Compound & System & Functional & Remark & Ionization energy shift with respect to the bare film (referenced to the bulk band edge, average of both faces) [eV] \\
\hline
a free-standing (101) film of 8 cation layers cut from polar orthorhombic (Pca21) ZrO2 & polar axis c, with 2 H2O taken up on each face per 37 Å² cell & r2SCAN+rVV10 & not checked against measurements; the bare film is only metastable; it may have no barrier to the lower form; sensitive to the arrangement of H; only metastable & -0.84 \\
freestanding Hf₀.₅Zr₀.₅O₂ membrane with (100) faces and 6 cation layers, derived from the antipolar orthorhombic Pbca polymorph & Miller indices referred to a 10.0 × 5.2 × 5.1 Å cell, alternating Hf and Zr planes, 3 H₂O adsorbed per 27 Å² cell on each surface & HSE06 on r2SCAN+rVV10 geometries & not checked against measurements; the bare film is only metastable; some molecules are loosely bound and turn easily; sensitive to the arrangement of H & -1.27 \\